Simulation summary

Hf(NEtMe)4 adsorbed on amorphous Al2O3 with 7.2 OH per nm² (coverage 0.45 per nm², intact) was studied in r2SCAN+rVV10 (remark: one small patch, and a learned potential made the glass; the surface is metastable, as it has a lower form; at best metastable, as a reacted form is lower in r2SCAN+rVV10), where its shortest Hf_ads–O_surf bond distance equals 2.57 Å, its shortest N_ads–Al_surf bond distance equals 1.97 Å, its closest H···N hydrogen-bonding contact, surface O-H as donor equals 2.11 Å, its largest Hf-N bond length change upon adsorption equals 0.233 Å and its largest C-N bond length change upon adsorption equals 0.044 Å.

Hf(OMe)4 adsorbed on TiN(111), with a full layer of O in the places of the next N, and H on one O in three (molecular adsorption, coverage 1.08 nm⁻²) was studied in r2SCAN+rVV10 (remark: an idealized termination), where its shortest Hf_ads–O_surf bond distance equals 2.16 Å, its shortest O-H···O hydrogen bond length, from surface H to acceptor O equals 1.45 Å, its largest Hf-O bond length change upon adsorption equals 0.093 Å and its largest C-O bond length change upon adsorption equals 0.024 Å.

Within rev-vdW-DF2, Hf(OiPr)4 adsorbed on Mo(110), with half a layer of O in threefold hollows (2×1) (molecular adsorption, coverage 0.55 nm⁻²) is found to have a shortest Hf_ads–O_surf bond distance of 2.19 Å.